First-principles data

Q: What does LDA give for cadmium chromium selenide (I4_1/amd)?
A: The highest spin magnetic moment among all atomic sites is 3.341 Bohr magnetons.

Q: What does PBEsol+D3(BJ) give for a neutral boron monovacancy (site 2 of 2) in AlBN2 (P3m1) (under -2% of biaxial strain in the (0001) plane (on the ordered crystal's own axes), 32-atom cell, from the pure elements)?
A: The formation enthalpy is 7.5 eV.